Compound  Symmetry  Case  Functional  Work function Φ [eV]
Hf2TaGe6  C222, No. 21  (001) surface plane, thickness t = 6.9 Å  DFT-PBEsol  4.03